r2SCAN on HSE06 geometries run on monoclinic HfO2, pair made of a La substitutional on Hf and a Si substitutional on Hf, charge 0, spin 1/2, about C1 symmetry, nucleus: Hf with 7 O at 2.04 to 2.23 Å, 2.17 Å from the atom with the most spin (remark: a lower, rearranged state exists) finished: net spin within the atom's Voronoi cell = -0.005 electrons
r2SCAN on HSE06 geometries run on 4H-SiC (P6_3mc), Nb substitutional on Si, 4H polytype, charge -1, spin 1, on the quasi-cubic site of Si, about C3v symmetry, nucleus: Nb with 5 C at 2.08 to 2.78 Å, part of the defect and with the most spin finished: net spin within the atom's Voronoi cell = 1.235 electrons